Computed values

Au2SnSb (R-3m), -0.75% biaxial strain in the (11-20) plane by PBEsol -> atomic volume 22.4 A^3/atom